Computed values

gaseous SiHCl2Br⁻, doublet, anion of: bromodichlorosilane
functional: ωB97X-D3(BJ)
Hirshfeld spin population on the H atom: 0.03
minimum Hirshfeld spin population on any Cl atom: 0.06
highest Hirshfeld atomic spin density on any Cl atom: 0.16
Hirshfeld spin population on the Br atom: 0.21

gaseous CHClBrI⁻, doublet, in loosely held pieces, anion of: bromochloroiodomethane
functional: ωB97X-D3(BJ)
Hirshfeld spin population on the H atom: 0.04
Hirshfeld spin population on the Cl atom: 0.16
Hirshfeld spin population on the Br atom: 0.14
Hirshfeld spin population on the I atom: 0.00